{"compound": "PdPtGeSi", "space_group": "No. 11", "system": "(100) biaxial strain, ε = -0.5%", "method": "DFT-r2SCAN", "near-Fermi-level density of states (DOS, window half-width ≈ 0.2 eV) [states/eV per atom]": 0.250, "energy relative to the unstrained structure [meV per atom]": 0.604, "average in-plane stress (tensile positive) [GPa]": -1.174}